Calculated properties

Q: What does DLPNO-CCSD(T)/CBS//B3LYP-D4 plus ωB97M-V/SMD solvation with no outer waters give for [Bi(C2O4)(H2O)6]⁺(aq) + C2O4²⁻(aq) ⇌ [Bi(C2O4)2(H2O)3]⁻(aq) + 3 H2O (ligand, in any protonation state: oxalate) (remark: the same calculation in ωB97M-V/SMD missed its lab check; the method's mean absolute error on like measurements is 9.5 log units)?
A: The log K for binding at 25 °C is 18.0.

Q: What does PBE0-D3(BJ)/SMD//B3LYP-D4 with 12 explicit outer waters give for the aqueous equilibrium [Al(H2O)6]³⁺ + C9H6NO⁻ ⇌ [Al(C9H6NO)(H2O)4]²⁺ + 2 H2O (ligand, in any protonation state: 8-hydroxyquinolinate) (remark: the same calculation in ωB97M-V/SMD missed its lab check; the method's mean absolute error on like measurements is 3.3 log units)?
A: The log K for binding at 25 °C is 12.5.

Q: What does ωB97M-V/SMD//B3LYP-D4 with 12 explicit outer waters plus a DLPNO-CCSD(T) correction found without them give for the ligand substitution reaction [Rh(NH3)4(H2O)2]³⁺ + NH3 → [Rh(NH3)5(H2O)]³⁺ + H2O in water (remark: the same calculation in ωB97M-V/SMD missed its lab check; the method's mean absolute error on like measurements is 2.3 log units)?
A: The log K for binding at 25 °C is 9.5.

Q: What does r2SCAN-D4/SMD//B3LYP-D4 with no outer waters give for the aqueous equilibrium [NiBr(H2O)5]⁺ + Br⁻ ⇌ [NiBr2(H2O)4] + H2O (remark: the same calculation in ωB97M-V/SMD missed its lab check; the method's mean absolute error on like measurements is 10.1 log units)?
A: The log K for binding at 25 °C is 4.5.

Task: estimate the LC-ωPBE-D3(BJ)/SMD//B3LYP-D4 with no outer waters result for the stepwise complex formation reaction [FeI(H2O)5]²⁺ + I⁻ ⇌ [FeI2(H2O)4]⁺ + H2O in aqueous medium (remark: the same calculation in ωB97M-V/SMD missed its lab check; the method's mean absolute error on like measurements is 10.4 log units).
Answer: log K for binding at 25 °C 7.3

Q: What does r2SCAN-D4/SMD//B3LYP-D4 with no outer waters give for the aqueous equilibrium [Fe(H2O)6]²⁺ + C10H12N2O8⁴⁻ ⇌ [Fe(C10H12N2O8)]²⁻ + 6 H2O (ligand, in any protonation state: ethylenediaminetetraacetate) (remark: the same calculation in ωB97M-V/SMD missed its lab check; the method's mean absolute error on like measurements is 10.1 log units)?
A: The log K for binding at 25 °C is 44.5.

Q: What does r2SCAN-D4/SMD//B3LYP-D4 with 12 explicit outer waters give for the aqueous equilibrium [Sc(SO4)(H2O)5]⁺ + SO4²⁻ ⇌ [Sc(SO4)2(H2O)4]⁻ + H2O (ligand, in any protonation state: sulfate) (remark: the same calculation in ωB97M-V/SMD missed its lab check; the method's mean absolute error on like measurements is 2.9 log units)?
A: The log K for binding at 25 °C is 3.8.

Q: What does PBE0-D3(BJ)/SMD//B3LYP-D4 with 12 explicit outer waters give for the equilibrium [Ce(H2O)8]³⁺ + C6H5O7³⁻ ⇌ [Ce(C6H5O7)(H2O)6] + 2 H2O in aqueous solution (ligand, in any protonation state: citrate) (remark: the same calculation in ωB97M-V/SMD missed its lab check; the method's mean absolute error on like measurements is 3.3 log units)?
A: The log K for binding at 25 °C is 12.8.

Q: What does ωB97M-V/C-PCM//B3LYP-D4 with no outer waters give for the conversion of aqueous [Hg(NO3)(H2O)5]⁺ and NO3⁻ into dissolved [Hg(NO3)2(H2O)4] plus H2O (ligand, in any protonation state: nitrate) (remark: the same calculation in ωB97M-V/SMD missed its lab check)?
A: The log K for binding at 25 °C is 3.0.

Task: estimate the ωB97M-V/C-PCM//B3LYP-D4 with no outer waters result for the conversion of aqueous [Ru(NO3)(H2O)5]⁺ and NO3⁻ into dissolved [Ru(NO3)2(H2O)4] plus H2O (ligand, in any protonation state: nitrate) (remark: the same calculation in ωB97M-V/SMD missed its lab check).
Answer: log K for binding at 25 °C 3.1

Q: What does ωB97M-V/C-PCM//B3LYP-D4 with no outer waters give for the conversion of aqueous [In(H2PO4)2(H2O)4]⁺ and H2PO4⁻ into dissolved [In(H2PO4)3(H2O)3] plus H2O (ligand, in any protonation state: phosphate) (remark: the same calculation in ωB97M-V/SMD missed its lab check)?
A: The log K for binding at 25 °C is 14.6.

Q: What does PBE0-D3(BJ)/SMD//B3LYP-D4 with no outer waters give for the conversion of aqueous [Cd(H2PO4)(H2O)5]⁺ and H2PO4⁻ into dissolved [Cd(H2PO4)2(H2O)4] plus H2O (ligand, in any protonation state: phosphate) (remark: the same calculation in ωB97M-V/SMD missed its lab check; the method's mean absolute error on like measurements is 10.0 log units)?
A: The log K for binding at 25 °C is 7.8.

Task: estimate the ωB97M-V/SMD//B3LYP-D4 with 12 explicit outer waters result for the aqueous equilibrium [Ce(H2O)8]³⁺ + NCS⁻ ⇌ [Ce(NCS)(H2O)7]²⁺ + H2O (ligand, in any protonation state: thiocyanate) (remark: this method missed its lab check; the method's mean absolute error on like measurements is 2.5 log units).
Answer: log K for binding at 25 °C 1.4 and Δ_rG⦵(25 °C) -8.2 kJ mol⁻¹

Q: What does r2SCAN-D4/SMD//B3LYP-D4 with 12 explicit outer waters give for the aqueous equilibrium [Hg(C2O4)(H2O)3] + C2O4²⁻ ⇌ [Hg(C2O4)2(H2O)3]²⁻ (ligand, in any protonation state: oxalate) (remark: the same calculation in ωB97M-V/SMD missed its lab check; the method's mean absolute error on like measurements is 2.9 log units)?
A: The log K for binding at 25 °C is 2.2.

Task: estimate the PBE0-D3(BJ)/SMD//B3LYP-D4 with no outer waters result for the reaction of [Co(C3H4N2)2(H2O)4]²⁺ with C3H4N2 in water to give [Co(C3H4N2)3(H2O)3]²⁺ and H2O (ligand, in any protonation state: imidazole) (remark: the same calculation in ωB97M-V/SMD missed its lab check; the method's mean absolute error on like measurements is 10.0 log units).
Answer: log K for binding at 25 °C 1.9

Task: estimate the ωB97M-V/SMD//B3LYP-D4 with 12 explicit outer waters plus a DLPNO-CCSD(T) correction found without them result for the aqueous equilibrium [Pt(C2H7NO)(H2O)2]²⁺ + C2H7NO ⇌ [Pt(C2H7NO)2]²⁺ + 2 H2O (ligand, in any protonation state: ethanolamine) (remark: the same calculation in ωB97M-V/SMD missed its lab check; the method's mean absolute error on like measurements is 2.3 log units).
Answer: log K for binding at 25 °C 14.1

Q: What does r2SCAN-D4/SMD//B3LYP-D4 with no outer waters give for the reaction of [Ba(H2O)9]²⁺ with C5H7O2⁻ in water to give [Ba(C5H7O2)(H2O)7]⁺ and 2 H2O (ligand, in any protonation state: acetylacetonate) (remark: the same calculation in ωB97M-V/SMD missed its lab check; the method's mean absolute error on like measurements is 10.1 log units)?
A: The log K for binding at 25 °C is 4.9.

Task: estimate the DLPNO-CCSD(T)/CBS//B3LYP-D4 plus ωB97M-V/SMD solvation with no outer waters result for the complex formation step Au(C2H3N3)(OH) + C2H2N3⁻ ⇄ Au(C2H2N3)2⁻ + H2O in aqueous medium (ligand, in any protonation state: 1,2,4-triazole) (remark: the same calculation in ωB97M-V/SMD missed its lab check; the method's mean absolute error on like measurements is 9.5 log units).
Answer: log K for binding at 25 °C 15.4

Task: estimate the ωB97M-V/C-PCM//B3LYP-D4 with no outer waters result for the binding of C6H4O2²⁻ to [Fe(C6H4O2)(H2O)4] in water to give [Fe(C6H4O2)2]²⁻ and 4 H2O (ligand, in any protonation state: catecholate) (remark: the same calculation in ωB97M-V/SMD missed its lab check).
Answer: log K for binding at 25 °C 27.6

Q: What does ωB97M-V/SMD//B3LYP-D4 with 12 explicit outer waters give for the aqueous equilibrium [Y(H2O)8]³⁺ + C10H12N2O8⁴⁻ ⇌ [Y(C10H12N2O8)(H2O)2]⁻ + 6 H2O (ligand, in any protonation state: ethylenediaminetetraacetate) (remark: this method missed its lab check; the method's mean absolute error on like measurements is 2.5 log units)?
A: The log K for binding at 25 °C is 35.0 and the Δ_rG⦵(25 °C) is -199.9 kJ mol⁻¹.

Task: estimate the r2SCAN-D4/SMD//B3LYP-D4 with no outer waters result for the ligand substitution reaction [Co(C2H3N3)(H2O)5]³⁺ + C2H3N3 → [Co(C2H3N3)2(H2O)4]³⁺ + H2O in water (ligand, in any protonation state: 1,2,4-triazole) (remark: the same calculation in ωB97M-V/SMD missed its lab check; the method's mean absolute error on like measurements is 10.1 log units).
Answer: log K for binding at 25 °C 8.5

Task: estimate the r2SCAN-D4/SMD//B3LYP-D4 with 12 explicit outer waters result for the aqueous equilibrium [Ir(H2O)6]³⁺ + C3H4N2 ⇌ [Ir(C3H4N2)(H2O)5]³⁺ + H2O (ligand, in any protonation state: imidazole) (remark: the same calculation in ωB97M-V/SMD missed its lab check; the method's mean absolute error on like measurements is 2.9 log units; a structure keeps a stray imaginary mode).
Answer: log K for binding at 25 °C 12.4

Task: estimate the ωB97M-V/SMD//B3LYP-D4 with 12 explicit outer waters result for the ligand exchange [Ag(C2H7NO)(H2O)]⁺ + C2H7NO → [Ag(C2H7NO)2]⁺ + H2O in water (ligand, in any protonation state: ethanolamine) (remark: this method missed its lab check; the method's mean absolute error on like measurements is 2.5 log units).
Answer: log K for binding at 25 °C 3.9 and Δ_rG⦵(25 °C) -22.2 kJ mol⁻¹

Task: estimate the ωB97M-V/C-PCM//B3LYP-D4 with no outer waters result for the conversion of aqueous [Sn(NO3)(H2O)3]⁺ and NO3⁻ into dissolved [Sn(NO3)2(H2O)2] plus H2O (ligand, in any protonation state: nitrate) (remark: the same calculation in ωB97M-V/SMD missed its lab check).
Answer: log K for binding at 25 °C 5.6